DFT results

ScYO<sub>2</sub>Se (space group P2<sub>1</sub>/m) by r2SCAN meta-GGA => mean phonon frequency (Y) 183 cm-1, mean phonon frequency (Sc) 267 cm-1, mean phonon frequency (O) 442 cm-1, mean phonon frequency (Se) 126 cm-1
BeZnSe<sub>2</sub> (space group Pna2<sub>1</sub>) by r2SCAN meta-GGA => mean phonon frequency (Zn) 151 cm-1, mean phonon frequency (Be) 458 cm-1, mean phonon frequency (Se) 166 cm-1
KZnB3H12 (space group R3, No. 146) by r2SCAN meta-GGA => mean phonon frequency (K) 78 cm-1, mean phonon frequency (Zn) 124 cm-1, mean phonon frequency (B) 553 cm-1, mean phonon frequency (H) 1295 cm-1
TiNa<sub>2</sub>O<sub>3</sub> (space group C2/c) by r2SCAN meta-GGA => mean phonon frequency (Na) 220 cm-1, mean phonon frequency (Ti) 350 cm-1, mean phonon frequency (O) 426 cm-1
tetragonal sodium thioantimonate by r2SCAN meta-GGA => mean phonon frequency (Na) 124 cm-1, mean phonon frequency (Sb) 163 cm-1, mean phonon frequency (S) 204 cm-1
PtCuBi<sub>2</sub>O<sub>6</sub> (space group P2<sub>1</sub>/c) by r2SCAN meta-GGA => mean phonon frequency (Bi) 103 cm-1, mean phonon frequency (Cu) 195 cm-1, mean phonon frequency (Pt) 191 cm-1, mean phonon frequency (O) 409 cm-1
TiSrTeO<sub>6</sub> (space group P312) by r2SCAN meta-GGA => mean phonon frequency (Sr) 124 cm-1, mean phonon frequency (Ti) 314 cm-1, mean phonon frequency (Te) 248 cm-1, mean phonon frequency (O) 456 cm-1
strontium metaniobate (space group C2/m) by r2SCAN meta-GGA => mean phonon frequency (Sr) 130 cm-1, mean phonon frequency (Nb) 261 cm-1, mean phonon frequency (O) 432 cm-1
GeTeSe (space group C2/m) by r²SCAN+rVV10 => mean phonon frequency (Ge) 178 cm-1, mean phonon frequency (Te) 90 cm-1, mean phonon frequency (Se) 124 cm-1
SnGe2O4 (space group P42/mbc) by r2SCAN meta-GGA => mean phonon frequency (Sn) 209 cm-1, mean phonon frequency (Ge) 175 cm-1, mean phonon frequency (O) 411 cm-1
B2 cesium iodide by r²SCAN+rVV10 => mean phonon frequency (Cs) 51 cm-1, mean phonon frequency (I) 57 cm-1
CaBaGe (space group P4/nmm) by r2SCAN meta-GGA => mean phonon frequency 115 cm-1, Debye temperature of the mean phonon frequency 221 K, widest phonon gap 0 cm-1, zero point energy 21.4 meV/atom, isochoric specific heat at 298 K 0.290 J/(g K)